Simulation summary

PBEsol on HSE06 geometries run on zinc blende GaP (F-43m), copper on the gallium site, charge -1, spin 1/2, about C1 symmetry, nucleus: P with 4 Ga at 2.36 to 2.39 Å, 5.93 Å from the atom with the most spin (remark: the isotropic part lacks core polarization; in a test radical the isotropic part was over 25% off the all-electron value) finished: ³¹P isotropic hyperfine interaction a_iso = 25.2 MHz, axial hyperfine parameter b of phosphorus-31 (with A∥ = a + 2b) = 13.5 MHz
hybrid DFT (HSE06) run on ZB InP, sodium on the indium site, charge -1, spin 1/2, about C3v symmetry, nucleus: P with 4 In at 2.56 Å, 3.86 Å from the atom with the most spin, mean of 3 alike (remark: the isotropic part lacks core polarization) finished: ³¹P isotropic hyperfine interaction a_iso = 28.4 MHz, axial hyperfine parameter b of phosphorus-31 (with A∥ = a + 2b) = 18.6 MHz